Computed values

Formula & System & Functional & Remark & Binding energy to the surface (negative if bound) [eV] & Weakening of adsorption relative to the clean surface (positive if weaker) [eV] \\
\hline
RuCl2(CO)3 on Ru/Si-terminated RuSi(110) (CsCl type) with 14.4 Si/nm² precoverage & surface cell area 0.97 nm² & RPBE//rev-vdW-DF2 & the same calculation in rev-vdW-DF2 missed its lab check on clean surfaces; the surface itself rearranges & -1.03 & 0.15 \\